Calculated properties

Q: What does scalar-relativistic ωB97M-V give for the Cd–W pair (neutral atoms, isolated) (lowest state found, impact parameter b = 0, vs. E_cm) (remark: not checked against measurements)?
A: The r_min at 300 eV is 0.972 angstrom, the r_min at 1000 eV is 0.734 angstrom and the r_min at 3000 eV is 0.540 angstrom.

Task: estimate the scalar-relativistic ωB97M-V result for an isolated pair of neutral Be and Ag atoms (lowest electronic state found, head-on collision, by centre-of-mass energy) (remark: not checked against measurements).
Answer: r_min at 1 eV 1.646 angstrom, r_min at 3 eV 1.496 angstrom, r_min at 10 eV 1.258 angstrom, r_min at 30 eV 1.022 angstrom, r_min at 100 eV 0.778 angstrom and r_min at 300 eV 0.558 angstrom

Q: What does scalar-relativistic CCSD(T) give for the H–Se pair (neutral atoms, isolated) (lowest state found, impact parameter b = 0, vs. E_cm) (remark: not checked against measurements)?
A: The r_min at 1000 eV is 0.1684 angstrom and the r_min at 3000 eV is 0.0873 angstrom.

Q: What does scalar-relativistic CCSD(T) give for the Al–Ba pair (neutral atoms, isolated) (lowest state found, impact parameter b = 0, vs. E_cm) (remark: not checked against measurements; a point of its curve is missing)?
A: The r_min at 3000 eV is 0.3712 angstrom.